We ran r2SCAN on In3MnHf4 (space group P4/mmm) and found that its Bader partial charge averaged over Hf sites is 0.78 e, its Bader partial charge averaged over Mn sites is -0.70 e and its Bader partial charge averaged over In sites is -0.81 e. We ran r2SCAN+U on Cu2V3Sb(PO4)6 (space group P1) and found that its net spin moment with SOC is 4.00 μB per formula unit.